Simulation summary

rev-vdW-DF2 predicts that the transfer of one nitrogen atom from adsorbed MoNF₂ to the Mo/N-terminated β-Mo₂N(001) surface to leave adsorbed MoF₂ (remark: the saddle has no imaginary mode on a rigid slab; the barrier may be too low, as DFT didn't follow the whole path) has a Mo-N distance in the transition state (breaking bond) of 2.61 Å, a net Bader charge on the adsorbate in the transition state of -1.44 e and a zero-point correction to the forward barrier of -0.05 eV.